DFT results

MoAs (P-6m2), (11-20) surface, 5.0 Å film by DFT (r2SCAN) => E_surf 1.54 J m⁻²
ZrRhAl5 (P4/mmm, no. 123) by DFT (r2SCAN) => cell parameter a 4.178 Å, c-axis lattice parameter 6.752 Å
Cd2ZnSSe2 (Cmc21, no. 36), (110) face, 6.2 Å thick by hybrid DFT (HSE06) => theoretical smallest valence-to-conduction band gap at the same k-point 2.582 eV
Sc8Fe2InGa5 (I4/mmm, no. 139) by DFT (LDA) => mean density of states in a window of roughly ±0.4 eV centred on EF 0.572 states/eV per atom